Computed values

## GaP [F-43m], O_P substitutional defect at a 30° Shockley partial with Ga core, Burgers vector 1/6⟨112⟩, line along ⟨110⟩, glide plane (111), core structure: glide set, with its core atoms paired along the line, one defect per 15.4 Å of line
r2SCAN results
remark: not checked against measurements
bulk defect level (+1/0) above E_v: 1.05 eV
bulk defect level (0/-1) above E_v: 1.20 eV

## GaAs [F-43m], Fe on Ga's site at the Ga core of the Lomer edge dislocation, Burgers vector 1/2⟨110⟩, line along ⟨110⟩, glide plane (001), core structure: 5/7 ring, one defect per 16.0 Å of line
r2SCAN results
remark: not checked against measurements; the crystal between the cell's cores is strongly sheared
bulk defect level (0/-1) above E_v: 0.48 eV

## AlP [F-43m], Mg_Al at the Al core of the 30° Shockley partial dislocation, Burgers vector 1/6⟨112⟩, line along ⟨110⟩, glide plane (111), core structure: glide set, with its core atoms paired along the line, one defect per 15.5 Å of line
HSE06 on r²SCAN geometries results
remark: not checked against measurements; includes the potential of a charged line, which depends on the cell
charge transition level ε(+1/-1) at the dislocation core, relative to the bulk VBM: 1.71 eV

## SiC [P63mc], Cr_Si at a 90° Si-core Shockley partial on the (0001) basal plane, 4H polytype, Burgers vector 1/3⟨1-100⟩, line along ⟨11-20⟩, glide plane (0001), core structure: glide set, with the double-period reconstruction, one defect per 12.3 Å of line
r2SCAN results
remark: not checked against measurements
charge transition level ε(+1/0) at the dislocation core, relative to the bulk VBM: 0.98 eV
charge transition level ε(0/-1) at the dislocation core, relative to the bulk VBM: 1.57 eV
bulk defect level (0/-1) above E_v: 2.19 eV

## AlSb [F-43m], S on Sb's site at the Sb core of the 30° Shockley partial, Burgers vector 1/6⟨112⟩, line along ⟨110⟩, glide plane (111), core structure: glide set, with its core atoms paired along the line, one defect per 17.5 Å of line
HSE06 on r²SCAN geometries results
remark: not checked against measurements; includes the potential of a charged line, which depends on the cell
charge transition level ε(+1/-1) at the dislocation core, relative to the bulk VBM: 0.28 eV

## InP [F-43m], V_P at the P core of the perfect 60° dislocation, Burgers vector 1/2⟨110⟩, line along ⟨110⟩, glide plane (111), core structure: glide set, with a 5/7 ring and a single period, one defect per 16.7 Å of line
r2SCAN results
remark: not checked against measurements; includes the potential of a charged line, which depends on the cell
charge transition level ε(+1/-1) at the dislocation core, relative to the bulk VBM: 0.81 eV

## ZnS [F-43m], Cu_Zn at the perfect screw dislocation, Burgers vector 1/2⟨110⟩, line along ⟨110⟩, core structure: shuffle set, in the middle of a six-membered ring, one defect per 15.2 Å of line
r2SCAN results
remark: not checked against measurements
charge transition level ε(0/-1) at the dislocation core, relative to the bulk VBM: 0.91 eV
bulk defect level (0/-1) above E_v: 0.71 eV

## AlN [P63mc], S_N at a c-type screw threading dislocation, b = [0001], line direction [0001], lowest-energy core found, one defect every 10.0 Å along the line
r2SCAN results
remark: not checked against measurements
charge transition level ε(+1/0) at the dislocation core, relative to the bulk VBM: 3.16 eV

## C [Fd-3m], N_i at the 30° Shockley partial, Burgers vector 1/6⟨112⟩, line along ⟨110⟩, glide plane (111), core structure: glide set, with its core atoms paired along the line, one defect per 10.1 Å of line
r2SCAN results
remark: not checked against measurements
charge transition level ε(+1/0) at the dislocation core, relative to the bulk VBM: 0.72 eV
charge transition level ε(0/-1) at the dislocation core, relative to the bulk VBM: 2.57 eV
bulk defect level (+1/0) above E_v: 0.21 eV
bulk defect level (0/-1) above E_v: 3.47 eV

## AlAs [F-43m], Zn_Al at the Al core of the 30° Shockley partial dislocation, Burgers vector 1/6⟨112⟩, line along ⟨110⟩, glide plane (111), core structure: glide set, with its core atoms paired along the line, one defect per 16.1 Å of line
r2SCAN results
remark: not checked against measurements; includes the potential of a charged line, which depends on the cell
charge transition level ε(+1/-1) at the dislocation core, relative to the bulk VBM: 1.26 eV

## Si [Fd-3m], Si-site S impurity at the 30-degree Shockley partial dislocation, Burgers vector 1/6⟨112⟩, line along ⟨110⟩, glide plane (111), core structure: glide set, with its core atoms paired along the line, one defect per 15.4 Å of line
r2SCAN results
remark: not checked against measurements
bulk defect level (+2/+1) above E_v: 0.23 eV
bulk defect level (+1/0) above E_v: 0.58 eV

## BAs [F-43m], Fe_B substitutional defect at a 30° Shockley partial with As core, Burgers vector 1/6⟨112⟩, line along ⟨110⟩, glide plane (111), core structure: glide set, with its core atoms paired along the line, one defect per 13.5 Å of line
r2SCAN results
remark: not checked against measurements; includes the potential of a charged line, which depends on the cell
charge transition level ε(0/-1) at the dislocation core, relative to the bulk VBM: 0.18 eV
charge transition level ε(-1/-2) at the dislocation core, relative to the bulk VBM: 0.61 eV